Formula & System & Method & Remark & Result \\
\hline
surface step Al(Me-amd)(C2H5)2(ads) → Al(Me-amd)(C2H5)(ads) + C2H5(ads) on the Al/Ni termination of NiAl(110) & Me-amd: N,N'-dimethylacetamidinate & harmonic transition-state theory on rev-vdW-DF2 & this method missed its lab check on barriers & log10(k1/s⁻¹), forward step, T = 200 °C 11.0; log10(k1/s⁻¹), forward step, T = 300 °C 11.5; log10(k1/s⁻¹), forward step, T = 400 °C 11.7; log₁₀(k_−1/s⁻¹), reverse step, per site with θ = 1 for each reacting adsorbate, T = 300 °C 9.1; log10 of the fraction of gas-phase collisions with the surface that lead to reaction at 300 °C 0.0 \\
splitting of chemisorbed BF into boron and fluorine adatoms on Mo(110) pre-covered by boron at 23.2 atoms/nm² & in-plane cell area 1.12 nm² & harmonic transition-state theory on rev-vdW-DF2 & this method missed its lab check on clean surfaces' barriers; the barrier may be too high, as the path starts above the reactants' lowest state & log10(k1/s⁻¹), forward step, T = 200 °C -1.8; log10(k1/s⁻¹), forward step, T = 300 °C 0.7; log10(k1/s⁻¹), forward step, T = 400 °C 2.4; log₁₀(k_−1/s⁻¹), reverse step, per site with θ = 1 for each reacting adsorbate, T = 300 °C 0.7 \\
CNH* → NH* + C* on Al/Rh-terminated RhAl(110) & - & harmonic transition-state theory on RPBE//rev-vdW-DF2 & - & log10(k1/s⁻¹), forward step, T = 200 °C -12.8; log10(k1/s⁻¹), forward step, T = 300 °C -8.7; log10(k1/s⁻¹), forward step, T = 400 °C -5.8; log₁₀(k_−1/s⁻¹), reverse step, per site with θ = 1 for each reacting adsorbate, T = 300 °C 4.3 \\
Ir(CH2CHCH2)(CH2CHCH)* → Ir(CH2CHCH2)* + CH2CHCH* on Ir(111) & - & harmonic transition-state theory on optB88-vdW//rev-vdW-DF2 & the same calculation in rev-vdW-DF2 missed its lab check on barriers & log10(k1/s⁻¹), forward step, T = 200 °C 8.5; log10(k1/s⁻¹), forward step, T = 300 °C 9.4; log10(k1/s⁻¹), forward step, T = 400 °C 10.0; log₁₀(k_−1/s⁻¹), reverse step, per site with θ = 1 for each reacting adsorbate, T = 300 °C 9.5 \\
reaction cyclo[CH(SiH3)CHCHCHCH]* → cyclo[CH(SiH2)CHCHCHCH]* + H* on Si/Ti-terminated C54-TiSi2(131) (axes a < b < c) & - & harmonic transition-state theory on r2SCAN+rVV10//rev-vdW-DF2 & the same calculation in rev-vdW-DF2 missed its lab check on barriers & log10(k1/s⁻¹), forward step, T = 200 °C 12.9; log10(k1/s⁻¹), forward step, T = 300 °C 13.0; log10(k1/s⁻¹), forward step, T = 400 °C 13.0; log10 of the fraction of gas-phase collisions with the surface that lead to reaction at 300 °C 0.0 \\
dissociation of surface-bound cyclo[C(CHCH2)CHCHCHCH] into cyclo[C(CHCH)CHCHCHCH]* and H* on RuAl(100) terminated by Al & - & harmonic transition-state theory on rev-vdW-DF2 & this method missed its lab check on barriers & log10(k1/s⁻¹), forward step, T = 200 °C 0.7; log10(k1/s⁻¹), forward step, T = 300 °C 2.9; log10(k1/s⁻¹), forward step, T = 400 °C 4.5; log₁₀(k_−1/s⁻¹), reverse step, per site with θ = 1 for each reacting adsorbate, T = 300 °C 7.5 \\
reaction C2H2* → 2 CH* on Ni-terminated δ-Ni2Si(100) (axes b < a < c) & - & harmonic transition-state theory on optB88-vdW//rev-vdW-DF2 & the same calculation in rev-vdW-DF2 missed its lab check on barriers; the saddle has no imaginary mode on a rigid slab; the surface itself rearranges; the barrier may be too low, as DFT didn't follow the whole path & log10(k1/s⁻¹), forward step, T = 200 °C -3.3; log10(k1/s⁻¹), forward step, T = 300 °C -0.4; log10(k1/s⁻¹), forward step, T = 400 °C 1.6; log₁₀(k_−1/s⁻¹), reverse step, per site with θ = 1 for each reacting adsorbate, T = 300 °C 5.2; log10 of the fraction of gas-phase collisions with the surface that lead to reaction at 300 °C -0.9 \\
BH2OCH(CH2N(CH3)2)(CH3)* → dmap* + BH2* on Ni(111) & dmap: 1-dimethylamino-2-propoxide & harmonic transition-state theory on r2SCAN+rVV10//rev-vdW-DF2 & the same calculation in rev-vdW-DF2 missed its lab check on barriers & log10(k1/s⁻¹), forward step, T = 200 °C 3.3; log10(k1/s⁻¹), forward step, T = 300 °C 4.9; log10(k1/s⁻¹), forward step, T = 400 °C 6.1; log₁₀(k_−1/s⁻¹), reverse step, per site with θ = 1 for each reacting adsorbate, T = 300 °C 6.1; log10 of the fraction of gas-phase collisions with the surface that lead to reaction at 300 °C 0.0 \\
reaction TiNBr2* + H* → TiNBr* + HBr* on the N/Ti-terminated TiN(100) surface & - & harmonic transition-state theory on optB88-vdW//rev-vdW-DF2 & the same calculation in rev-vdW-DF2 missed its lab check on barriers; freeing the products takes more than this barrier; only an estimate, as no saddle converged; a reactant or product has no intact minimum & 200 °C forward rate constant per site at unit coverages, log10(k/s⁻¹) -9.6; 300 °C forward rate constant per site at unit coverages, log10(k/s⁻¹) -5.5; 400 °C forward rate constant per site at unit coverages, log10(k/s⁻¹) -2.5 \\
the reaction C2H5* + O* → C2H4* + OH* on W(110) & - & harmonic transition-state theory on r2SCAN+rVV10//rev-vdW-DF2 & the same calculation in rev-vdW-DF2 missed its lab check on barriers & 200 °C forward rate constant per site at unit coverages, log10(k/s⁻¹) 0.1; 300 °C forward rate constant per site at unit coverages, log10(k/s⁻¹) 2.4; 400 °C forward rate constant per site at unit coverages, log10(k/s⁻¹) 4.0; log₁₀(k_−1/s⁻¹), reverse step, per site with θ = 1 for each reacting adsorbate, T = 300 °C 7.6 \\
reaction SiClI3(a) → SiI3(a) + Cl(a) on RhSi(011) in the MnP structure with Si termination (axes b < a < c) & - & harmonic transition-state theory on rev-vdW-DF2 & this method missed its lab check on barriers; the path may rise further; only an estimate, as no saddle converged; a reactant or product has no intact minimum & log10(k1/s⁻¹), forward step, T = 200 °C 11.7; log10(k1/s⁻¹), forward step, T = 300 °C 11.8; log10(k1/s⁻¹), forward step, T = 400 °C 11.9; log10 of the fraction of gas-phase collisions with the surface that lead to reaction at 300 °C 0.0 \\
surface reaction C2H5_ads → CH3CH_ads + H_ads on IrAl(110), Al/Ir termination & - & harmonic transition-state theory on optB88-vdW//rev-vdW-DF2 & the same calculation in rev-vdW-DF2 missed its lab check on barriers & log10(k1/s⁻¹), forward step, T = 200 °C 7.7; log10(k1/s⁻¹), forward step, T = 300 °C 8.5; log10(k1/s⁻¹), forward step, T = 400 °C 9.2; log₁₀(k_−1/s⁻¹), reverse step, per site with θ = 1 for each reacting adsorbate, T = 300 °C 7.6 \\
I* + H2O* → OH* + HI* on Si-terminated tetragonal MoSi2(112) & - & harmonic transition-state theory on rev-vdW-DF2 & this method missed its lab check on barriers & 200 °C forward rate constant per site at unit coverages, log10(k/s⁻¹) 9.9; 300 °C forward rate constant per site at unit coverages, log10(k/s⁻¹) 10.3; 400 °C forward rate constant per site at unit coverages, log10(k/s⁻¹) 10.5; log₁₀(k_−1/s⁻¹), reverse step, per site with θ = 1 for each reacting adsorbate, T = 300 °C 12.2 \\
dissociation of adsorbed CH3C(CH)C(CH3)CHO into adsorbed CH3C(C)C(CH3)CHO and H on Ru(10-15) & - & harmonic transition-state theory on r2SCAN+rVV10//rev-vdW-DF2 & the same calculation in rev-vdW-DF2 missed its lab check on barriers & log10(k1/s⁻¹), forward step, T = 200 °C 13.0; log10(k1/s⁻¹), forward step, T = 300 °C 13.1; log10(k1/s⁻¹), forward step, T = 400 °C 13.1; log₁₀(k_−1/s⁻¹), reverse step, per site with θ = 1 for each reacting adsorbate, T = 300 °C 4.9 \\
reaction HiPr-amd* → iPr-amd* + H* on Co/Si-terminated CoSi(100) & HiPr-amd: N,N'-diisopropylacetamidine, iPr-amd: N,N'-diisopropylacetamidinate & harmonic transition-state theory on RPBE//rev-vdW-DF2 & the reactant is unbound in this method, so this means little & log10(k1/s⁻¹), forward step, T = 200 °C 10.4; log10(k1/s⁻¹), forward step, T = 300 °C 11.0; log10(k1/s⁻¹), forward step, T = 400 °C 11.5 \\
decomposition of SiCH3* into CH3* and Si* over Ni/Si-terminated NiSi(111) & - & harmonic transition-state theory on RPBE//rev-vdW-DF2 & - & log10(k1/s⁻¹), forward step, T = 200 °C -1.1; log10(k1/s⁻¹), forward step, T = 300 °C 1.2; log10(k1/s⁻¹), forward step, T = 400 °C 2.9; log₁₀(k_−1/s⁻¹), reverse step, per site with θ = 1 for each reacting adsorbate, T = 300 °C -0.7 \\